a single Rh adatom at an A step (with a square microfacet), with Al in every second site of its edge, of Rh(111) was studied in transition-state theory on r2SCAN+rVV10 with PBEsol's prefactor (remark: this method missed its lab check on barriers; the slab's magnetism may be an artefact; the added element's arrangement is assumed), where its intralayer hop rate per path on the terrace, 25 °C equals 9.5e+09 s⁻¹, its intralayer hop rate per path on the terrace, 100 °C equals 2.8e+10 s⁻¹ and its intralayer hop rate per path on the terrace, 250 °C equals 9.5e+10 s⁻¹.
Within transition-state theory on r2SCAN+rVV10 with PBEsol's prefactor, a Ru(0001) B step with a triangular microfacet, Ge at every third edge position and a single Ru adatom at it (remark: this method missed its lab check on barriers; the adatom is metastable, as it's lower once it enters or rearranges the surface; the program warned about an electronic state; functionals disagree on its spin; the slab's magnetism may be an artefact; the added element's arrangement is assumed) is found to have an intralayer hop rate per path on the terrace, 25 °C of 64 s⁻¹, an intralayer hop rate per path on the terrace, 100 °C of 9200 s⁻¹, an intralayer hop rate per path on the terrace, 250 °C of 2.7e+06 s⁻¹ and an intralayer hop rate per path on the terrace, 400 °C of 6.1e+07 s⁻¹.
a single Ru adatom at a type-A step edge (square microfacet) of Co(0001) was studied in transition-state theory on RPBE (remark: the same calculation in r2SCAN+rVV10 missed its lab check on barriers), where its intralayer hop rate per path on the terrace, 25 °C equals 5.4e+10 s⁻¹.
Cu/Cu(100), single adatom at a close-packed step with alternating Cu and Al edge atoms was studied in transition-state theory on PBEsol with r2SCAN+rVV10's prefactor (remark: the same calculation in r2SCAN+rVV10 missed its lab check on barriers; the added element's arrangement is assumed), where its intralayer hop rate per path on the terrace, 25 °C equals 68 s⁻¹, its intralayer hop rate per path on the terrace, 100 °C equals 9700 s⁻¹, its intralayer hop rate per path on the terrace, 250 °C equals 2.8e+06 s⁻¹ and its intralayer hop rate per path on the terrace, 400 °C equals 6.4e+07 s⁻¹.
Within transition-state theory on RPBE with r2SCAN+rVV10's prefactor, a single Ir adatom at an In-substituted B-type step of Ir(111), with every second edge atom replaced by In (remark: the same calculation in r2SCAN+rVV10 missed its lab check on barriers; the adatom is metastable, as it's lower once it enters or rearranges the surface; the added element's arrangement is assumed) is found to have an intralayer hop rate per path on the terrace, 25 °C of 1.7e+06 s⁻¹, an intralayer hop rate per path on the terrace, 100 °C of 2.8e+07 s⁻¹, an intralayer hop rate per path on the terrace, 250 °C of 7e+08 s⁻¹ and an intralayer hop rate per path on the terrace, 400 °C of 4.2e+09 s⁻¹.